Y₂MgTe₄ [R3̄m] / r2SCAN+D3(BJ) / calculated energy band gap: 1.54 eV
Sn₂Cu₃Co₃ [Pm] / PBEsol / mean atomic volume: 12.8 Å^3/atom
SnW₂TaS₈ [P3m1], [112̄0] axis strained uniaxially by +2% / r2SCAN+D3(BJ) / mean transverse strain ε_trans: -0.407 %
VInCaF₆ [P312], [0001] axis strained uniaxially by -1% / PBEsol / calculated energy band gap: 0.00 eV
C4H8N10O8 [P-1], +1.6% biaxial strain in the (010) plane, other dimensions held / HSE06+D3(BJ) / calculated direct gap E_g,dir: 3.820 eV
Sn₂PdLu [P4/nmm] / PET-OMat-S (machine-learned potential) / VRH shear modulus G: 26.36 GPa / modulus of elasticity (Hill average): 69.85 GPa / elastic tensor component C11: 94.84 GPa / elastic tensor component C12: 46.45 GPa / elastic tensor component C13: 52.13 GPa / elastic tensor component C33: 110.6 GPa
germanium carbide [R3m] / PBEsol / conduction-band effective mass: 0.42 m0
ScBi₄LaO₉ [Cm] / BEEF-vdW (remark: doubtful) / hole conductivity effective mass (directional harmonic mean): 1.405 m0
Ir₂Cu₂Ag₂Ni [P1], ordered P1 structure with 68% unlike-atom pairs / MACE-MPA-0 (machine-learned potential) / mean atomic volume: 14.2 Å^3/atom
InSc₂P [R3̄m] / RPA@r2SCAN / E_form: -0.99 eV/atom
NaAlS2 [R3m] / PBEsol / lowest optical-branch frequency at the BZ center (negative for an imaginary mode): 94.61 1/cm / average high-frequency dielectric constant: 5.091 / onset energy of strong light absorption (abs. coeff. 10/μm): 3.500 eV / R(589 nm): 19.55 % / refractive index n (λ = 589 nm): 2.585 / extinction coefficient k at 589 nm: 0.000
gahnite (zinc aluminate), [110] axis strained uniaxially by +0.5% / HSE06 (remark: doubtful) / hole conductivity effective mass (directional harmonic mean): 0.927 m0
PdScAs₂ [P4/nmm] / HISS / calculated energy band gap: 0.00 eV
Mo₃Ti [R3̄m], +3% (112̄0) biaxial strain / EAM (force field) / energy difference ΔE with respect to the unstrained lattice: 30.20 meV/atom / mean in-plane stress (negative in compression): 9.462 GPa
PdLu₂BaO₅ [P4/mbm] / r2SCAN / onset energy of strong light absorption (abs. coeff. 10/μm): 3.437 eV / R(589 nm): 17.73 % / refractive index n (λ = 589 nm): 2.455 / extinction coefficient k at 589 nm: 0.000 / refractive index n (λ = 193 nm): 2.343 / extinction coefficient k at 193 nm: 1.065
Zr₃As₄ [I4̄3d] / LDA (VWN) / density of states N(E) averaged over approximately E_F ± 0.4 eV: 0.275 states/eV per atom